First-principles data

orthorhombic lanthanum thulium oxide (LaTmO<sub>3</sub>) (Pnma, no. 62), (010) facet, terminated by a half-occupied layer of LaO over O by DFT-r2SCAN -> outward shift δz of outer La atoms with respect to mid-slab -0.05 Å, outward shift δz of outer O atoms with respect to mid-slab -0.06 Å
(21-1) triclinic Zn<sub>3</sub>(HPO<sub>4</sub>)(SeO<sub>3</sub>)<sub>2</sub>·H<sub>2</sub>O surface (P-1, no. 2), terminated by O over HO<sub>8</sub>Se by DFT-r2SCAN -> outward shift δz of outer O atoms with respect to mid-slab 0.12 Å
UPd₂Ga (No. 62), (110) surface, PdGa termination above U by DFT-r2SCAN -> outward shift δz of outer Ga atoms with respect to mid-slab 0.02 Å, outward shift δz of outer Pd atoms with respect to mid-slab -0.33 Å
(105) tetragonal BaO<sub>2</sub> surface, terminated by a half-occupied layer of BaO<sub>2</sub> over BaO<sub>2</sub> by DFT-r2SCAN -> outward shift δz of outer Ba atoms with respect to mid-slab -0.17 Å, outward shift δz of outer O atoms with respect to mid-slab -0.05 Å